First-principles data

crystal; space group; functional; lattice constant a [Å]; lattice constant c [Å]
C₂Hf₅Ta; P3m1; r²SCAN; 3.204; 15.58